With r²SCAN, we obtain for a neutral Sb vacancy (4-fold site) in LaAgSb2 in P4/nmm (32-atom cell) (remark: doubtful) a mean density of states in a window of roughly ±0.4 eV centred on E$_{F}$ of 0.208 states/eV per atom. Calculations on neutral He at an interstitial site (He$_{i}$) in rhombohedral ZrHfCN in No. 160 (28-atom cell) with r²SCAN yield a mean density of states in a window of roughly ±0.4 eV centred on E$_{F}$ of 0.227 states/eV per atom. With GGA-PBE, we obtain for trigonal MoHfCN in No. 156 a mean density of states in a window of roughly ±0.4 eV centred on E$_{F}$ of 0.364 states/eV per atom. Calculations on GeIn2Te4 in R3m with r2SCAN+rVV10 yield a mean density of states in a window of roughly ±0.4 eV centred on E$_{F}$ of 0.229 states/eV per atom. With r²SCAN, we obtain for tetragonal NbTaC$_{2}$ in No. 123 (remark: doubtful) a mean density of states in a window of roughly ±0.4 eV centred on E$_{F}$ of 0.321 states/eV per atom. Calculations on a P substitutional on Se (P$_{Se}$) (3-fold site) in hexagonal VNb$_{4}$Se$_{8}$ in No. 194 (1 in 16) with r²SCAN yield a mean density of states in a window of roughly ±0.4 eV centred on E$_{F}$ of 0.345 states/eV per atom, a spin polarization near the Fermi level of 15.85 %, a net magnetic moment of the simulation cell (spin only) of 3.702 μB and a largest local spin magnetic moment μ$_{spin}$ of 1.909 μB. Calculations on Pd4Ni2Sn2Ge in Pm with optB88-vdW yield a mean density of states in a window of roughly ±0.4 eV centred on E$_{F}$ of 0.416 states/eV per atom. With GGA-PBEsol, we obtain for a Hg substitutional on Au (Hg$_{Au}$) in trigonal AuInSb$_{2}$ in No. 156 (1 in 9) a mean density of states in a window of roughly ±0.4 eV centred on E$_{F}$ of 0.540 states/eV per atom. Calculations on Si2CGe in P3m1 with GGA-PBEsol yield a mean density of states in a window of roughly ±0.4 eV centred on E$_{F}$ of 0.227 states/eV per atom. With GGA-PBE, we obtain for trigonal GeSi$_{5}$C$_{5}$Sn in No. 156 a mean density of states in a window of roughly ±0.4 eV centred on E$_{F}$ of 0.119 states/eV per atom. With GFN1-xTB (tight binding), we obtain for NbMo2S3Se3 in P3m1 a mean density of states in a window of roughly ±0.4 eV centred on E$_{F}$ of 0.377 states/eV per atom. Calculations on a neutral Cu vacancy (V$_{Cu}$) in tetragonal CuZrSiAs in No. 129 (32-atom cell) with optB86b-vdW yield a mean density of states in a window of roughly ±0.4 eV centred on E$_{F}$ of 0.201 states/eV per atom. Calculations on a neutral N vacancy (V$_{N}$) in trigonal Ba$_{3}$N in No. 162 (24-atom cell) with GGA-PBE yield a mean density of states in a window of roughly ±0.4 eV centred on E$_{F}$ of 1.089 states/eV per atom. Calculations on neutral O at an interstitial site (O$_{i}$) in hexagonal Mo$_{2}$W$_{3}$N$_{5}$ in No. 187 (40-atom cell) with PBE+U yield a mean density of states in a window of roughly ±0.4 eV centred on E$_{F}$ of 0.439 states/eV per atom. With GGA-PBEsol, we obtain for a P substitutional on C (P$_{C}$) (site 1 of 4) in trigonal GeSi$_{4}$C$_{4}$Sn in No. 156 (1 in 12) a mean density of states in a window of roughly ±0.4 eV centred on E$_{F}$ of 0.168 states/eV per atom. Calculations on a neutral Cu vacancy (V$_{Cu}$) in tetragonal Cu$_{2}$NI in No. 119 (36-atom cell) with PBE+D3(BJ) yield a mean density of states in a window of roughly ±0.4 eV centred on E$_{F}$ of 0.615 states/eV per atom.